Simulation summary

1. Li2IrBr4Cl2 (P-1): LDA (remark: doubtful: it includes the strain energy of another functional's geometry) excess enthalpy over a mechanical mixture of R-3 Li2IrCl6 and R-3 Li2IrBr6 -1.544 meV per atom
2. triclinic Li2IrBr2Cl4 (P-1, no. 2): LDA (remark: doubtful: it includes the strain energy of another functional's geometry) excess enthalpy over a mechanical mixture of R-3 Li2IrCl6 and R-3 Li2IrBr6 -2.853 meV per atom